Calculated properties

Task: estimate the r²SCAN result for Ni3TiSi2 [C2/m].
Answer: formation energy from the elements -0.62 eV per atom

Q: What does r²SCAN+U give for WTiO4 [P2/m]?
A: The formation energy from the elements is -2.63 eV per atom.

Q: What does r²SCAN give for Al3FeMn2 [C2/m]?
A: The formation energy from the elements is -0.29 eV per atom.

Task: estimate the r²SCAN result for Bi8Te3 [R-3m].
Answer: formation energy from the elements -0.12 eV per atom